amorphous In-Zn oxide (In:Zn = 1:1), nearest metal to an H on metal at an O vacancy holding one H (charge +1) by r2SCAN meta-GGA (remark: such values missed their lab check; a learned potential made the glass; some sites include a lasting rearrangement of the glass) → size of the quadrupole coupling C_Q of ⁶⁷Zn (mean over 6 sites where that is Zn) 21.4 MHz, size of the quadrupole coupling C_Q of ⁶⁷Zn (lowest of 6 sites where that is Zn) 10.7 MHz, size of the quadrupole coupling C_Q of ⁶⁷Zn (highest of 6 sites where that is Zn) 31.6 MHz, scatter (1σ) of the size of the quadrupole coupling C_Q of ⁶⁷Zn (over 6 sites where that is Zn) 7.5 MHz
amorphous gallium-zinc oxide (1:5 Ga:Zn), nearest metal to an H on metal at an O vacancy holding one H (charge -1; with two electrons trapped on metals) by r2SCAN meta-GGA (remark: such values missed their lab check; a learned potential made the glass; some sites may ionize in a larger cell; most sites are probably less stable than at charge +1) → size of the quadrupole coupling C_Q of ⁶⁷Zn (mean over 5 sites where that is Zn) 18.5 MHz, size of the quadrupole coupling C_Q of ⁶⁷Zn (lowest of 5 sites where that is Zn) 10.8 MHz, size of the quadrupole coupling C_Q of ⁶⁷Zn (highest of 5 sites where that is Zn) 25.5 MHz, scatter (1σ) of the size of the quadrupole coupling C_Q of ⁶⁷Zn (over 5 sites where that is Zn) 6.0 MHz
amorphous In-Ga-Zn oxide (In:Ga:Zn = 1:1:4), nearest metal to an H on metal at interstitial H (charge -1) by r2SCAN meta-GGA (remark: such values missed their lab check; a learned potential made the glass; some sites include a lasting rearrangement of the glass; most sites probably have a lower form) → size of the quadrupole coupling C_Q of ⁶⁷Zn (mean over 10 sites where that is Zn) 20.7 MHz, size of the quadrupole coupling C_Q of ⁶⁷Zn (lowest of 10 sites where that is Zn) 9.2 MHz, size of the quadrupole coupling C_Q of ⁶⁷Zn (highest of 10 sites where that is Zn) 36.1 MHz, scatter (1σ) of the size of the quadrupole coupling C_Q of ⁶⁷Zn (over 10 sites where that is Zn) 8.5 MHz, size of the quadrupole coupling C_Q of ⁷¹Ga (mean over 4 sites where that is Ga) 23.8 MHz, size of the quadrupole coupling C_Q of ⁷¹Ga (lowest of 4 sites where that is Ga) 20.5 MHz
amorphous gallium-zinc oxide (1:1 Ga:Zn), nearest metal to an H on metal at an O vacancy holding one H (charge +1) by r2SCAN meta-GGA (remark: such values missed their lab check; a learned potential made the glass; some sites include a lasting rearrangement of the glass) → size of the quadrupole coupling C_Q of ⁶⁷Zn (mean over 4 sites where that is Zn) 16.2 MHz, size of the quadrupole coupling C_Q of ⁶⁷Zn (lowest of 4 sites where that is Zn) 8.1 MHz, size of the quadrupole coupling C_Q of ⁶⁷Zn (highest of 4 sites where that is Zn) 22.8 MHz, scatter (1σ) of the size of the quadrupole coupling C_Q of ⁶⁷Zn (over 4 sites where that is Zn) 6.1 MHz
InGaZnO4 (amorphous), metal with a share of the trapped electrons at an O vacancy holding one H (charge -1; with two electrons trapped on metals) by r2SCAN meta-GGA (remark: such values missed their lab check; a learned potential made the glass; some sites may ionize in a larger cell; some sites include a lasting rearrangement of the glass; most sites are probably less stable than at charge +1) → size of the quadrupole coupling C_Q of ⁶⁷Zn (mean over the 3 sites where it's bonded to 4 O) 12.0 MHz
amorphous In-Ga-Zn oxide (In:Ga:Zn = 5:1:3), metal with a share of the trapped electrons at an O vacancy (charge 0) by LAK on r²SCAN geometries (remark: such values missed their lab check; a learned potential made the glass; some sites may ionize in a larger cell) → size of the quadrupole coupling C_Q of ⁶⁷Zn (mean over 5 sites where that is Zn) 24.2 MHz, size of the quadrupole coupling C_Q of ⁶⁷Zn (lowest of 5 sites where that is Zn) 10.4 MHz, size of the quadrupole coupling C_Q of ⁶⁷Zn (highest of 5 sites where that is Zn) 31.4 MHz, scatter (1σ) of the size of the quadrupole coupling C_Q of ⁶⁷Zn (over 5 sites where that is Zn) 8.8 MHz
amorphous gallium-zinc oxide (1:2 Ga:Zn), nearest metal to an H on metal at interstitial H (charge -1) by r2SCAN meta-GGA (remark: such values missed their lab check; a learned potential made the glass; some sites include a lasting rearrangement of the glass; most sites probably have a lower form) → size of the quadrupole coupling C_Q of ⁶⁷Zn (mean over 6 sites where that is Zn) 21.4 MHz, size of the quadrupole coupling C_Q of ⁶⁷Zn (lowest of 6 sites where that is Zn) 16.8 MHz, size of the quadrupole coupling C_Q of ⁶⁷Zn (highest of 6 sites where that is Zn) 25.6 MHz, scatter (1σ) of the size of the quadrupole coupling C_Q of ⁶⁷Zn (over 6 sites where that is Zn) 3.9 MHz
amorphous In-Ga-Zn-O (In:Ga:Zn = 1:3:6), nearest metal to an H on metal at interstitial H (charge -1) by LAK on r²SCAN geometries (remark: such values missed their lab check; a learned potential made the glass; some sites include a lasting rearrangement of the glass; most sites probably have a lower form) → size of the quadrupole coupling C_Q of ⁶⁷Zn (mean over 9 sites where that is Zn) 17.5 MHz, size of the quadrupole coupling C_Q of ⁶⁷Zn (lowest of 9 sites where that is Zn) 10.8 MHz, size of the quadrupole coupling C_Q of ⁶⁷Zn (highest of 9 sites where that is Zn) 28.4 MHz, scatter (1σ) of the size of the quadrupole coupling C_Q of ⁶⁷Zn (over 9 sites where that is Zn) 5.4 MHz, size of the quadrupole coupling C_Q of ⁷¹Ga (mean over 7 sites where that is Ga) 19.9 MHz, size of the quadrupole coupling C_Q of ⁷¹Ga (lowest of 7 sites where that is Ga) 13.5 MHz